* amorphous Ga-Zn oxide (Ga:Zn = 2:1), Ga atom (bonded to 5 O; 2.51 Å from the defect) at an O vacancy holding one H (charge +1; as H on metal; the missing O was bonded to 3 Ga; nearest metals Ga at 1.6 Å, Ga at 2.7 Å, Ga at 3.2 Å, Ga at 3.4 Å and Zn at 3.4 Å): LAK on r2SCAN geometries (remark: such values missed their lab check; a learned potential made the glass) quadrupole interaction constant C_Q of the ⁷¹Ga nucleus 24.4 MHz